r²SCAN gives perovskite SrOsO3 in Pnma, no. 62 a partial DOS of Sr 4d states at E_F per eV and Sr atom of 0.022, a partial DOS of Os 5d states at E_F per eV and Os atom of 0.75 and a partial DOS of O 2p states at E_F per eV and O atom of 0.10. r2SCAN+rVV10 predicts that Ca3Y3MnSe8 in R-3m has a partial DOS of Ca 3d states at E_F per eV and Ca atom of 0.25, a partial DOS of Y 4d states at E_F per eV and Y atom of 0.62, a partial DOS of Mn 3d states at E_F per eV and Mn atom of 0.055 and a partial DOS of Se 4p states at E_F per eV and Se atom of 0.025. r²SCAN gives SrLa2YIr in P4/mmm, no. 123 a partial DOS of Sr 4d states at E_F per eV and Sr atom of 0.71, a partial DOS of La 5d states at E_F per eV and La atom of 1.17, a partial DOS of La 4f states at E_F per eV and La atom of 0.11, a partial DOS of Y 4d states at E_F per eV and Y atom of 0.88 and a partial DOS of Ir 5d states at E_F per eV and Ir atom of 0.16. r²SCAN predicts that Ce2NiGa12 in P4/nbm has a partial DOS of Ce 5d states at E_F per eV and Ce atom of 0.29, a partial DOS of Ce 4f states at E_F per eV and Ce atom of 0.71, a partial DOS of Ni 3d states at E_F per eV and Ni atom of 0.21, a partial DOS of Ga 4s states at E_F per eV and Ga atom of 0.041 and a partial DOS of Ga 4p states at E_F per eV and Ga atom of 0.14. r²SCAN gives In3SeS3 in I-43m a partial DOS of In 5s states at E_F per eV and In atom of 0.28, a partial DOS of In 5p states at E_F per eV and In atom of 0.069, a partial DOS of Se 4p states at E_F per eV and Se atom of 0.34 and a partial DOS of S 3p states at E_F per eV and S atom of 0.13. r²SCAN predicts that Li2MnSbSe4 in P2/m, no. 10 has a partial DOS of Mn 3d states at E_F per eV and Mn atom of 0.45, a partial DOS of Sb 5s states at E_F per eV and Sb atom of 0.34, a partial DOS of Sb 5p states at E_F per eV and Sb atom of 0.034 and a partial DOS of Se 4p states at E_F per eV and Se atom of 0.60. r²SCAN predicts that MnAuZn in P-62m, no. 189 has a partial DOS of Mn 3d states at E_F per eV and Mn atom of 0.46, a partial DOS of Au 5d states at E_F per eV and Au atom of 0.053 and a partial DOS of Zn 3d states at E_F per eV and Zn atom of 0.007. r²SCAN gives W2CrFe3 in R-3m, no. 166 a partial DOS of W 5d states at E_F per eV and W atom of 1.32, a partial DOS of Cr 3d states at E_F per eV and Cr atom of 1.31 and a partial DOS of Fe 3d states at E_F per eV and Fe atom of 1.06. r²SCAN predicts that CaPtCuGe2 in I-4m2 has a partial DOS of Ca 3d states at E_F per eV and Ca atom of 0.36, a partial DOS of Pt 5d states at E_F per eV and Pt atom of 0.40, a partial DOS of Cu 3d states at E_F per eV and Cu atom of 0.16, a partial DOS of Ge 4s states at E_F per eV and Ge atom of 0.049 and a partial DOS of Ge 4p states at E_F per eV and Ge atom of 0.44. r2SCAN+rVV10 predicts that BaCuBi2 in Cmcm, no. 63 has a partial DOS of Ba 5d states at E_F per eV and Ba atom of 0.22, a partial DOS of Cu 3d states at E_F per eV and Cu atom of 0.11, a partial DOS of Bi 6s states at E_F per eV and Bi atom of 0.036 and a partial DOS of Bi 6p states at E_F per eV and Bi atom of 0.43. r²SCAN predicts that La2MnZnN in P4/mmm has a partial DOS of La 5d states at E_F per eV and La atom of 0.38, a partial DOS of La 4f states at E_F per eV and La atom of 0.062, a partial DOS of Mn 3d states at E_F per eV and Mn atom of 0.19, a partial DOS of Zn 3d states at E_F per eV and Zn atom of 0.007 and a partial DOS of N 2p states at E_F per eV and N atom of 0.038. r²SCAN predicts that Cu5Zn3 in P4/mmm has a partial DOS of Cu 3d states at E_F per eV and Cu atom of 0.078 and a partial DOS of Zn 3d states at E_F per eV and Zn atom of 0.007.